First-principles data

* low-density a-InGaZnO₄ (ρ = 5.24 g/cm³), O atom (bonded to 1 Ga and 3 Zn; 3.45 Å from the defect) at an O vacancy (charge +2; the missing O was bonded to 1 Ga and 2 Zn; nearest metals Zn at 1.9 Å, Zn at 2.0 Å, Ga at 2.2 Å, Zn at 3.3 Å and Ga at 3.5 Å): DFT-r2SCAN (remark: such values missed their lab check; a learned potential made the glass) quadrupole coupling C_Q of ¹⁷O 1.78 MHz, field-gradient asymmetry η 0.59
* non-crystalline In–Ga–Zn oxide with [In]:[Ga]:[Zn] = 2:2:1, O atom (bonded to 1 Ga and 2 Zn at 1.83 to 1.93 Å), pristine structure from quench run 7: LAK on r²SCAN geometries (remark: such values missed their lab check; a learned potential made the glass) quadrupole coupling C_Q of ¹⁷O 4.47 MHz
* non-crystalline In–Ga–Zn oxide with [In]:[Ga]:[Zn] = 1:1:4, O atom (bonded to 2 Ga and 2 Zn; to 2 Ga and 1 Zn without the defect; 3.94 Å from the defect) at interstitial H (charge -1; as H on metal; nearest metals Zn at 1.6 Å, Zn at 1.9 Å, Zn at 2.6 Å, Zn at 2.8 Å and Zn at 2.9 Å): DFT-r2SCAN (remark: such values missed their lab check; a learned potential made the glass; usually not the lowest form at this charge; includes a lasting rearrangement of the glass) quadrupole coupling C_Q of ¹⁷O 4.73 MHz, field-gradient asymmetry η 0.44
* non-crystalline In–Ga–Zn oxide with [In]:[Ga]:[Zn] = 2:1:2, O atom (bonded to 1 In, 1 Ga and 2 Zn at 1.85 to 2.15 Å), pristine structure from quench run 4: LAK on r²SCAN geometries (remark: such values missed their lab check; a learned potential made the glass) quadrupole coupling C_Q of ¹⁷O -2.83 MHz